| crystal | symmetry | theory | result |
|---|---|---|---|
| K2B12F12·2H2O | P21/c | r2SCAN meta-GGA | H–O nearest-neighbor distance 0.97 Å; B–F nearest-neighbor distance 1.38 Å; K–F nearest-neighbor distance 2.62 Å |
| Sc2BiNa3Se6 | C2/m | r2SCAN meta-GGA | Sc–Se nearest-neighbor distance 2.74 Å; Bi–Se nearest-neighbor distance 2.91 Å; Na–Se nearest-neighbor distance 2.91 Å |
| CaAgBi | Pnma | r2SCAN+rVV10 | Ag–Bi nearest-neighbor distance 2.95 Å; Ca–Bi nearest-neighbor distance 3.21 Å |
| BiSn | C2/m | r2SCAN+rVV10 | closest Sn–Sn contact distance 3.08 Å; Sn–Bi nearest-neighbor distance 3.14 Å |
| Sn4Ag3PtSr2 | P-4m2 | r2SCAN meta-GGA | Ag–Sn nearest-neighbor distance 2.71 Å; Pt–Sn nearest-neighbor distance 2.71 Å; Sr–Pt nearest-neighbor distance 3.57 Å |
| NaPb2LaS4 | I4/mmm | r2SCAN+rVV10 | La–S nearest-neighbor distance 2.88 Å; Na–S nearest-neighbor distance 2.94 Å; Pb–S nearest-neighbor distance 2.94 Å |
| Cu4CoS4 | I-42m | r2SCAN meta-GGA | Co–S nearest-neighbor distance 2.28 Å; Cu–S nearest-neighbor distance 2.28 Å |
| K3CrS3 | C2/m | r2SCAN+rVV10 | Cr–S nearest-neighbor distance 2.25 Å; K–S nearest-neighbor distance 3.01 Å |
| In2Sr3As4 | Pnnm | r2SCAN+rVV10 | In–As nearest-neighbor distance 2.65 Å; Sr–As nearest-neighbor distance 3.07 Å |
| Y2NiS | Cmcm | r2SCAN meta-GGA | closest Ni–Ni contact distance 2.46 Å; Y–S nearest-neighbor distance 2.74 Å |
| ZnSr4 | I4/mmm | r2SCAN meta-GGA | Sr–Zn nearest-neighbor distance 3.40 Å; closest Sr–Sr contact distance 3.71 Å |
| GaMgBa3 | Cmcm | r2SCAN+rVV10 | Ba–Ga nearest-neighbor distance 3.53 Å; Ba–Mg nearest-neighbor distance 3.57 Å |
| HfNbSi | P4/nmm | r2SCAN meta-GGA | closest Nb–Nb contact distance 2.68 Å; Nb–Si nearest-neighbor distance 2.72 Å; Hf–Si nearest-neighbor distance 2.75 Å |
| AgGaGe2Se6 | Cc | r2SCAN+rVV10 | Ge–Se nearest-neighbor distance 2.34 Å; Ga–Se nearest-neighbor distance 2.40 Å; Ag–Se nearest-neighbor distance 2.68 Å |
| In2ZnMg8 | Immm | r2SCAN meta-GGA | Mg–Zn nearest-neighbor distance 2.67 Å; Mg–In nearest-neighbor distance 3.00 Å; closest Mg–Mg contact distance 3.07 Å |
| Au3Ba5 | P63/mcm | r2SCAN meta-GGA | Ba–Au nearest-neighbor distance 3.34 Å |